Simulation summary

At the r²SCAN level, Zn4AuCu2Pt in Pmm2, no. 25 shows a resistivity times mean free path along worst axis of 12.6 ×10⁻¹⁶ Ω m².

According to r²SCAN, TaSn2 in Fddd has a colour CIELAB (L*) of 76, a colour CIELAB (a*) of -1, a colour CIELAB (b*) of 2 and a colour CIELAB (C*) of 2.